First-principles data

crystal; symmetry; method; remark; magnetization M [μB per atom]
Ti2CuGa; P4/mmm; r2SCAN; the magnetic order is undecided; 0.45
Cs3OI; P63/mmc; r²SCAN+rVV10; -; 0.00
Sr2Hf7O16; R-3; r2SCAN; -; 0.00
Ca3HgTi8F40; Cm; PBE0; -; 0.00
Ca3Ru4Ga4; I-43m; r2SCAN; -; 0.00
marcasite-type OsTe2; -; r2SCAN; -; 0.00
Ga2Al3O8; C2/m; PBEsol; -; 0.08
KLaMo2O8; C2/m; r²SCAN+rVV10; -; 0.00
BiAlTeO6; P312; HSE06; -; 0.00
Y2Ir3Si5; Ibam; r2SCAN; -; 0.00
MnIr2; I41/amd; r2SCAN; -; 0.00
Sm3RuGa3; Cmcm; r²SCAN+rVV10; 4f moments left out; 0.00
K6CdTe4; P63mc; r²SCAN+rVV10; -; 0.00
Ta5Mo4Fe; P4/mmm; r2SCAN; the magnetic order is undecided; 0.00
GdV2O4; Pnma; r²SCAN+rVV10; -; 0.00
Dy2RhAl4Si2; I4/mmm; r2SCAN; 4f moments left out; 0.00
beta-CdP2; -; HSE06; -; 0.00
InWO4; Cmmm; r2SCAN; the magnetic order is undecided; 0.17
Nb6IrAu; Pm-3; r2SCAN; -; 0.00
Tl4CaCl6; R-3c; r²SCAN+rVV10; -; 0.00
Zr4C3N; R-3m; OFR2; -; 0.00
Nb4NiB; P4/mcc; r2SCAN; -; 0.00
GdBN2; R-3c; r2SCAN; the magnetic order is undecided; 0.00
Mn6Zn2CN; P4/mmm; r2SCAN; the magnetic order is undecided; 0.58